The etch step PF3(g) → F (on 1 Si) + PF2 (on 1 Si), with the surface's Si-Si and Si-Si parted, and Si-Si formed (PF3 breaking its P-F bond) on adsorbate-free Si(111) 2×2 reconstruction with adatoms and rest atoms (1.54 nm² cell) was studied in r2SCAN+rVV10, where its F-P distance at the transition state (a bond that the reaction breaks) equals 2.06 Å and its lower bound on the transition state's imaginary frequency equals 256 cm-1.